When Fe(SeO3)2 in No. 14 is calculated with r2SCAN+U, the minimum Se–O interatomic distance is 1.68 Å and the minimum Fe–O interatomic distance is 1.89 Å.
We ran r2SCAN on AgPdF4 in P21/c and found that its minimum Pd–F interatomic distance is 1.95 Å and its minimum Ag–F interatomic distance is 2.25 Å.